| crystal | case | method | remark | stable charge state at the VBM of amorphous Al2O3 [e] | equilibrium charge state at E_F = E_C in a-Al2O3 [e] |
|---|---|---|---|---|---|
| O vacancy with added H near the amorphous Al2O3/amorphous SiO2 interface | 2.6 Å into the amorphous Al2O3 from interface 1 | HSE06 | one site in one model; shallow levels aren't counted; the passivant doesn't stay bonded at the defect; includes a wider rearrangement of the stack; its depth differs with its charge | 3 | -1 |